Computed values

Within DFT-r2SCAN, Ir3Zn (P4/mmm, no. 123) is found to have an electron-phonon resistivity at 300 K of 8.5 μΩ cm. C2GeMo4Zn (P-6m2, no. 187) was studied in DFT-PBEsol, where its electron-phonon resistivity at 300 K equals 31.1 μΩ cm. Within DFT-r2SCAN, MgScZr2C (P4/mmm) is found to have an electron-phonon resistivity at 300 K of 37.7 μΩ cm. Al3BaZn (I4mm, no. 107) was studied in DFT-r2SCAN, where its electron-phonon resistivity at 300 K equals 22.7 μΩ cm. Within DFT-PBEsol, Rh2ZnZr (Fm-3m, no. 225) is found to have an electron-phonon resistivity at 300 K of 14.6 μΩ cm. Within DFT-PBEsol, Ga3Ge2Y3Zn (P-62m, no. 189) is found to have an electron-phonon resistivity at 300 K of 51.7 μΩ cm. Within DFT-r2SCAN, AlMg4Sn (P4/mmm, no. 123) is found to have an electron-phonon resistivity at 300 K of 15.4 μΩ cm. Within DFT-r2SCAN, Hf2NbGa (P4/mmm) is found to have an electron-phonon resistivity at 300 K of 42.3 μΩ cm. Within DFT-PBEsol, PtRu2 (C2/c, no. 15) is found to have an electron-phonon resistivity at 300 K of 22.4 μΩ cm. Pt2Y2Zn (Immm, no. 71) was studied in DFT-PBEsol, where its electron-phonon resistivity at 300 K equals 25.3 μΩ cm. rutile iridium(IV) oxide was studied in DFT-r2SCAN, where its electron-phonon resistivity at 300 K equals 8.5 μΩ cm. In experiments on it, the resistivity is 49 μΩ cm (rutile, 300 K). Ag2BaCaCd2 (P-3m1, no. 164) was studied in DFT-r2SCAN, where its electron-phonon resistivity at 300 K equals 24.2 μΩ cm. B4TiV (Immm, no. 71) was studied in DFT-PBEsol, where its electron-phonon resistivity at 300 K equals 6.8 μΩ cm. Within DFT-r2SCAN, ZrMo3B4 (Pmm2) is found to have an electron-phonon resistivity at 300 K of 25.2 μΩ cm. Within DFT-PBEsol, Ca3InO (Pm-3m, no. 221) (at p = 6 GPa) is found to have an electron-phonon resistivity at 300 K of 44.2 μΩ cm. Within DFT-r2SCAN, As2MoTa (Imm2, no. 44) ((100)-plane biaxial strain: -2%) is found to have an electron-phonon resistivity at 300 K of 25.4 μΩ cm. Mo3TaV2 (Cmmm, no. 65) was studied in DFT-PBEsol, where its electron-phonon resistivity at 300 K equals 5.6 μΩ cm. CaPtIn5 (P4/mmm) was studied in DFT-r2SCAN, where its electron-phonon resistivity at 300 K equals 14.5 μΩ cm. MoRh5 (P-62m) (on the lattice of MoPd5) was studied in DFT-r2SCAN, where its electron-phonon resistivity at 300 K equals 23.5 μΩ cm. Within DFT-PBEsol, CaGePtSi2 (I4mm, no. 107) is found to have an electron-phonon resistivity at 300 K of 26.1 μΩ cm. Within DFT-r2SCAN, Nb2VCN2 (Cm) is found to have an electron-phonon resistivity at 300 K of 36.3 μΩ cm. TaW2 (Fd-3m, no. 227) (cell parameters taken from TaV2) was studied in DFT-PBEsol, where its electron-phonon resistivity at 300 K equals 71.5 μΩ cm. Within DFT-r2SCAN, MoW5 (P-3m1, no. 164) (cell parameters taken from Ta5Mo) is found to have an electron-phonon resistivity at 300 K of 8.7 μΩ cm. copper (+2% strain along the [110] axis, no transverse cell relaxation) was studied in DFT-r2SCAN, where its electron-phonon resistivity at 300 K equals 1.8 μΩ cm. Experiment gives unstrained Cu (Fm-3m) a resistivity of 1.75 μΩ cm (not hard-drawn).